Compound & observed & Theory & Bulk modulus B [GPa] \\
\hline
MnSiO$_3$ clinopyroxene & bulk modulus = 102 GPa (clinopyroxene P21/c) & r2SCANh & 80 \\